crystal	space group	case	theory	remark	result
ordered SnS0.25Se1.75	-	Sb-on-Se substitution (site 7 of 7) in a sheet, 1 of 21 replaced	MACE-MPA-0 (machine-learned potential)	-	substitution energy 1.4 eV
ScHf2Ir9	P4/mmm	neutral Hf vacancy defect, cell size N_atoms = 24	r2SCAN meta-GGA	-	average outward movement of the atoms coordinating the defect site -0.096 angstrom; max. displacement of host atoms 0.159 angstrom
Ca4O3F2	C2/m	S substituting for O (6-fold site), 1 in 9	DFT-LDA	doubtful: it includes the strain energy of another functional's geometry	substitution energy 3.2 eV
YCu2Ga2	I4/mmm	Sr substituting for Y, 1 in 5	HISS	doubtful: the average over energy may be far from the value at the Fermi level itself, and can even change the other way	near-Fermi-level density of states (DOS, window half-width ≈ 0.4 eV) 0.370 states/eV per atom
face-centered cubic gold	-	substitutional Ir dopant, 1 of 27 replaced	HSE06 hybrid DFT	doubtful	near-Fermi-level density of states (DOS, window half-width ≈ 0.4 eV) 0.214 states/eV per atom
HfPd2Ag	P4/mmm	(110) slab, 7.2 Å slab	N12	doubtful: it includes the strain energy of another functional's geometry	specific surface energy 1.5 J/m²
BaAl2Po4	I422	-	DFT-LDA	-	orientationally averaged effective hole mass (harmonic average) 0.189 m_e
BaFe2Si2	I4/mmm	(100) slab, 8.1 Å slab	DFT (PBEsol)	-	specific surface energy 1.3 J/m²